Simulation summary

Calculations on tricarbonyl(trimethylenemethane)ruthenium adsorbed on a full inhibitor layer of butyltrihydroxysilane (bound by Si(nBu)(OH)3 + H* → SiC4H11O2* + H2O; 2.8 per nm²), less one molecule per cell, on amorphous SiO2 with 4.1 OH per nm² (1.45 nm² cell) with ωB97M-V//r²SCAN+rVV10 (remark: not checked against measurements; one patch of a glass that a learned potential made; the slab has a lower form) yield an adsorption energy of the intact molecule, negative when bound of -0.71 eV.